Simulation summary

Crystal & Symmetry & Case & Method & Result & measured \\
\hline
TiSnPb2O6 & P4/mmm, #123 & - & DFT-PBE & lattice constant a 4.060 Å; c-axis lattice parameter 8.061 Å; mass per unit volume 8.459 g/cc; average nearest-neighbor distance 2.156 Å & - \\
Bi3Ga2In & I-4m2, #119 & - & DFT-PBE & lattice constant a 4.652 Å; c-axis lattice parameter 19.81 Å; mass per unit volume 6.826 g/cc; average nearest-neighbor distance 2.831 Å; shortest In–neighbor distance in the first coordination shell 2.938 Å; maximum distance from In to its first-shell neighbors 2.938 Å & - \\
PbHgS2 & R-3m & at 4 GPa & DFT (LDA) & lattice constant a 3.942 Å; c-axis lattice parameter 18.82 Å; mass per unit volume 9.283 g/cc; average nearest-neighbor distance 2.728 Å; shortest Pb–neighbor distance in the first coordination shell 2.843 Å; maximum distance from Pb to its first-shell neighbors 2.843 Å & - \\
VNbTaN3 & P-6, #174 & - & DFT-PBE & lattice constant a 5.133 Å; c-axis lattice parameter 2.842 Å; mass per unit volume 9.393 g/cc; average nearest-neighbor distance 2.061 Å; shortest V–neighbor distance in the first coordination shell 2.101 Å; maximum distance from V to its first-shell neighbors 2.101 Å & - \\
Al2Ni7Si2 & P-6m2, #187 & - & DFT-PBE & lattice constant a 3.912 Å; c-axis lattice parameter 9.910 Å; mass per unit volume 6.585 g/cc; average nearest-neighbor distance 2.346 Å & - \\
In5Ga2PAs6 & R3m & +0.75% biaxial strain in the (0001) plane & DFT-PBEsol & lattice constant a 4.232 Å; c-axis lattice parameter 71.84 Å; mass per unit volume 5.338 g/cc; average nearest-neighbor distance 2.551 Å; shortest As–neighbor distance in the first coordination shell 2.454 Å; maximum distance from As to its first-shell neighbors 2.640 Å & - \\
HgMgSe2 & P3m1 & - & DFT-PBEsol & lattice constant a 4.291 Å; c-axis lattice parameter 6.919 Å; mass per unit volume 5.762 g/cc; average nearest-neighbor distance 2.601 Å & - \\
ordered GaAs0.6Sb0.4 & Cm, #8 & -1.2% (001) biaxial strain & DFT-PBEsol & lattice constant a 13.54 Å; cell parameter along the b axis 4.089 Å; c-axis lattice parameter 10.12 Å; mass per unit volume 5.529 g/cc; average nearest-neighbor distance 2.475 Å; shortest Sb–neighbor distance in the first coordination shell 2.590 Å & - \\
ordered Ge0.25Si0.75O2 & C2/m, #12 & uniaxial strain ∥ [001]: +1% & DFT-PBEsol & lattice constant a 8.479 Å; cell parameter along the b axis 5.484 Å; c-axis lattice parameter 4.312 Å; mass per unit volume 4.719 g/cc; average nearest-neighbor distance 1.785 Å; shortest Ge–neighbor distance in the first coordination shell 1.867 Å & - \\
bcc hafnium & - & pressurized to 2 GPa & DFT-PBE & lattice constant a 3.518 Å; mass per unit volume 13.61 g/cc; average nearest-neighbor distance 3.047 Å; ⟨dNN⟩ (Hf site, 8-fold coordination) 3.047 Å & Hf (bcc, Im-3m) at ambient pressure: density = 12.61 g/cm³ (2273 K); Hf (β, bcc, Im-3m) at ambient pressure: a = 3.61 Å (above 1743 C) \\
PdNiGe2 & Pmn21 & +3% uniaxial strain along [001] & DFT-PBEsol & lattice constant a 3.387 Å; cell parameter along the b axis 5.610 Å; c-axis lattice parameter 6.170 Å; mass per unit volume 8.793 g/cc; average nearest-neighbor distance 2.413 Å; shortest Ni–neighbor distance in the first coordination shell 2.419 Å & - \\
nickeline (nickel arsenide) & - & pressurized to 5 GPa & DFT-PBE & lattice constant a 3.609 Å; c-axis lattice parameter 4.980 Å; mass per unit volume 7.901 g/cc; average nearest-neighbor distance 2.427 Å; shortest As–neighbor distance in the first coordination shell 2.427 Å; maximum distance from As to its first-shell neighbors 2.427 Å & NiAs (NiAs type, P63/mmc) at ambient pressure: a = 3.6, c = 5.01 Å; NiAs (niccolite, P63/mmc) at ambient pressure: density = 7.8 g/cm³ \\